Task: estimate the r2SCAN result for Nb₂Ta₃ (#12).
Answer: density of states within about 0.2 eV of the Fermi level 1.344 states/eV per atom

Q: What does HSE06 give for Al₈Si (#139)?
A: The density of states within about 0.2 eV of the Fermi level is 0.348 states/eV per atom.

Q: What does r2SCAN+rVV10 give for TaTiC (#59)?
A: The density of states within about 0.2 eV of the Fermi level is 0.573 states/eV per atom.

Task: estimate the PBEsol result for K₂NaAgF₆ (#225) (on the lattice of K2NaCuF6) (remark: doubtful: a missing or small moment may come from starting with too little spin, or none).
Answer: density of states within about 0.2 eV of the Fermi level 0.869 states/eV per atom

Q: What does LDA give for Ir₄Ga₃Zn (#123)?
A: The density of states within about 0.2 eV of the Fermi level is 0.184 states/eV per atom.

Task: estimate the MS-B86bl result for YAl2 (P6/mmm) (+1% biaxial strain in the (0001) plane).
Answer: density of states within about 0.2 eV of the Fermi level 0.411 states/eV per atom, mean Fermi velocity 5.841 10⁵ m/s and mean in-plane stress, positive in tension 1.322 GPa

Task: estimate the HSE06 result for LaPdCu2 (R3m).
Answer: density of states within about 0.2 eV of the Fermi level 0.379 states/eV per atom and mean Fermi velocity 5.763 10⁵ m/s

Q: What does r2SCAN give for Rb₂PdF₅ (#123) (at 7.5 GPa)?
A: The density of states within about 0.2 eV of the Fermi level is 0.063 states/eV per atom.

Q: What does LDA give for Ti₃MnFe₂ (#123) (at 2 GPa)?
A: The density of states within about 0.2 eV of the Fermi level is 0.756 states/eV per atom and the largest spin moment on one atom is 0.001 μB.

Task: estimate the rev-vdW-DF2 result for Pd₄SnBi (#216).
Answer: density of states within about 0.2 eV of the Fermi level 1.087 states/eV per atom, elastic constant C11 114.8 GPa, elastic constant C12 130.3 GPa and elastic constant C44 2.08 GPa

Task: estimate the HSE06 result for HfZr4 (Immm).
Answer: density of states within about 0.2 eV of the Fermi level 0.597 states/eV per atom

Task: estimate the N12 result for Ge3Te4 (R-3m) (remark: doubtful).
Answer: density of states within about 0.2 eV of the Fermi level 0.553 states/eV per atom

Task: estimate the optB88-vdW result for NbCo₂Zn (#225) (-1.2% biaxial strain in the (001) plane).
Answer: density of states within about 0.2 eV of the Fermi level 0.776 states/eV per atom, mean Fermi velocity 2.149 10⁵ m/s, spin polarisation near the Fermi level 37.47 % and largest spin moment on one atom 0.444 μB

Q: What does OFR2 give for CaAuCu (#44)?
A: The density of states within about 0.2 eV of the Fermi level is 0.360 states/eV per atom.

Task: estimate the LDA result for Ta₂CoRu₅ (#139).
Answer: density of states within about 0.2 eV of the Fermi level 1.062 states/eV per atom

Task: estimate the SCAN+rVV10 result for tetragonal yttrium disilicide (-1.5% biaxial strain in the (110) plane).
Answer: density of states within about 0.2 eV of the Fermi level 0.383 states/eV per atom, energy relative to the unstrained cell 5.907 meV/atom and mean in-plane stress, positive in tension -2.954 GPa